formula & space group & functional & high-frequency dielectric constant & ionic part of the relative permittivity & refr. index & optical birefringence & sub-bandgap reflectance & electronic polarisability [Å³ per formula unit] \\
\hline
RhSnS & P2₁/c & r2SCAN & 23.0 & 10.9 & 4.79 & 0.292 & 0.429 & 11.8 \\